First-principles data

At the HSE06 hybrid DFT level, a Ga atom (bonded to 4 O at 1.78 to 1.93 Å; 4.3 Å from the defect's centre; 1.1 Å into the amorphous InGaZnO4 from the interface) at C on O's site with added H (charge +5; 5.2 Å into the amorphous InGaZnO4 from the interface) in a stack of SiO<sub>2</sub> on InGaZnO<sub>4</sub> (both amorphous) (remark: one small model of the interface; includes a wider rearrangement of the stack; an unsure alignment; atoms move off their sites) shows an IAO atomic charge of gallium in the electronic ground state of 1.13 e.